Ba₃In₂O₆ (No. 139); PBEsol; static k value: 28.6
ordered MnIn₀.₅Ga₀.₅ (No. 123); r2SCAN; mean density of states in a window of roughly ±0.2 eV centred on E_F: 0.659 states/eV per atom; avg. Fermi velocity v_F: 4.221 10⁵ m/s; near-E_F spin polarization: -48.57 %; largest local magnetic moment (spin contribution): 3.751 μB
Y₅Ag (No. 123); r2SCAN; atomic volume: 30.3 Å³ per atom
BaCdO2 (P3121); PBEsol; G_VRH: 17.47 GPa; VRH Young's modulus: 48.66 GPa; elastic stiffness c11: 105.7 GPa; elastic stiffness c12: 74.97 GPa; elastic stiffness c13: 57.47 GPa
Al₃Ru₂ (No. 164); HSE06; ΔH_f: -0.57 eV per atom
Sc₃Ag₂Ir (No. 164); LDA; polycrystalline longitudinal sound velocity: 4.589 km s⁻¹; speed of sound (shear waves, polycrystal): 2.136 km s⁻¹; θ_D^el: 275.8 K
ScRbO₂ (No. 166); LDA; ΔH_f: -2.93 eV per atom
ordered Ga₀.₂In₀.₈N (No. 44); r2SCAN; D_calc: 6.776 g/cm^3; mean NN distance: 2.077 Å; cell parameter a: 3.453 Å; cell length b: 17.36 Å; unit cell dimension c: 4.897 Å; avg. NN distance at the In site (4 neighbors): 2.157 Å